Computed values

Compound, Space group, Functional, Result
Zr2TiO3, P-6, r2SCAN+U, mass density 6.37 g/cm3
OsIrAl2, Fm-3m, r2SCAN meta-GGA, mass density 13.52 g/cm3; energy relative to the most stable decomposition products 3 meV atom⁻¹; atomization energy per atom 6.39 eV/atom; N(EF) 0.40 per eV per atom